Calculations on Mg₅Y₃ (space group I4/mmm, no. 139) with DFT (PBEsol) yield an E_form of -0.09 eV atom⁻¹.

With AM05, we obtain for Ba2TiSnO6 (space group Amm2) (remark: doubtful: it includes the strain energy of another functional's geometry) an E_form of -2.72 eV atom⁻¹.

With MACE-MPA-0 (machine-learned potential), we obtain for LaScPd₂ (space group P4/mmm, no. 123) an E_form of -0.81 eV atom⁻¹.

With PET-OMAD-S (machine-learned potential), we obtain for In₂Ga₂SbAs₃ (space group P4mm, no. 99) an E_form of -0.01 eV atom⁻¹.

Calculations on BaLaIn₄ (space group P6/mmm, no. 191) with MACE-MPA-0 (machine-learned potential) yield an E_form of -0.48 eV atom⁻¹.

With hybrid DFT (HSE06), we obtain for Be2HgZnS4 (space group Cm) an E_form of -0.79 eV atom⁻¹.

Calculations on InCu₂Sb (space group Pmmm, no. 47) with DFT (LDA) yield an E_form of 0.31 eV atom⁻¹.

With DFT (LDA), we obtain for titanite-type CaGe2O5 (space group C2/c) (remark: doubtful: it includes the strain energy of another functional's geometry) an E_form of -2.42 eV atom⁻¹.

Calculations on Ca₂PtBi₃ (space group R32, no. 155) with PET-OMat-S (machine-learned potential) (remark: doubtful: this method may have relaxed the cell to another structure than the given one) yield an E_form of -0.42 eV atom⁻¹.

With DFT (LDA), we obtain for MgPdAu₆ (space group I4/mmm, no. 139) (remark: doubtful: it includes the strain energy of another functional's geometry) an E_form of -0.25 eV atom⁻¹.

Calculations on Ti2SnN (space group R-3m) with RPA@r2SCAN yield an E_form of -1.05 eV atom⁻¹.

With DFT (PBEsol), we obtain for Zr₂IrNi₃ (space group R3̄m, no. 166) an E_form of -0.58 eV atom⁻¹.

Calculations on AlGeTe₃ (space group P3̄1m, no. 162) with r2SCAN+rVV10 yield an E_form of -0.30 eV atom⁻¹.

With DFT (LDA), we obtain for Hf₂TiVN₂ (space group Pm, no. 6) (remark: doubtful: it includes the strain energy of another functional's geometry) an E_form of -1.41 eV atom⁻¹.

Calculations on Ti₄GaC₂S (space group P6̄m2, no. 187) with r2SCAN+rVV10 yield an E_form of -1.20 eV atom⁻¹.

Calculations on Sr2H4SeS3 (space group Cm) with HSE06+D3(BJ) yield an E_form of -1.06 eV atom⁻¹.